Crystal, Space group, Theory, Result
SrGeBr₆, "Fm-3m, #225", HISS, Poisson's ratio (Hill average) 0.362
IrCu3, Pmmm, PBEsol, Poisson's ratio (Hill average) 0.362; longitudinal speed of sound in a polycrystal 4.743 km/s; transverse speed of sound in a polycrystal 2.206 km/s; elastic Debye temperature 321.4 K
La₂YHf, "Pmmm, #47", PBEsol, Poisson's ratio (Hill average) 0.253; longitudinal speed of sound in a polycrystal 3.183 km/s; transverse speed of sound in a polycrystal 1.830 km/s; elastic Debye temperature 196.2 K
LaZrNi₂, "Amm2, #38", PBEsol, Poisson's ratio (Hill average) 0.359; longitudinal speed of sound in a polycrystal 3.963 km/s; transverse speed of sound in a polycrystal 1.859 km/s; elastic Debye temperature 234.9 K